{"compound": "methylated amorphous SiO2 with 2.8 Si-CH3/nm² and 1.4 OH/nm² (model of SiOCH)", "system": "reaction O-H* + RuCpEt(CO)2 → O-Ru(C5H5)(CO)2* + C2H6 (RuCpEt(CO)2 = dicarbonyl(cyclopentadienyl)(ethyl)ruthenium) at a full inhibitor layer of (dimethylamino)trimethylsilane (bound by SiMe3(NMe2) + H* → SiC3H9* + C2H7N; 0.7 per nm²), 1.45 nm² cell, gas at 10 Pa", "method": "transition-state theory on r2SCAN+rVV10", "remark": "not checked against measurements; a higher saddle may lie on the way; an unconfirmed saddle; one patch of a glass that a learned potential made; the slab may have a lower form; with estimated vibrations", "lg(r_net / s⁻¹) per site, competing pathways excluded, T = 150 °C": -27.5, "lg(r_net / s⁻¹) per site, competing pathways excluded, T = 250 °C": -22.5, "lg(r_net / s⁻¹) per site, competing pathways excluded, T = 350 °C": -19.1}
{"compound": "a-Si3N4 with 4.3 NH2/nm² and 4.3 NH/nm²", "system": "reaction Mo(CO)6 → MoC6O6(NH2)* (in which the surface's Si-N bond parts, with what it took from the surface in brackets) at a full inhibitor layer of acetylacetone (enol) (bound by Hacac + NH2* → C5H7O2* + NH3; 3.4 per nm²), 1.16 nm² cell, gas at 10 Pa", "method": "transition-state theory on optB88-vdW//r2SCAN+rVV10", "remark": "not checked against measurements; from a constrained structure, not a true saddle; its edge-sharing tetrahedra may be unusually reactive; one patch of a glass that a learned potential made; the final products' energy is unknown; the slab has a lower form; with estimated vibrations", "lg(r_net / s⁻¹) per site, competing pathways excluded, T = 150 °C": -46.7, "lg(r_net / s⁻¹) per site, competing pathways excluded, T = 250 °C": -37.8, "lg(r_net / s⁻¹) per site, competing pathways excluded, T = 350 °C": -31.8}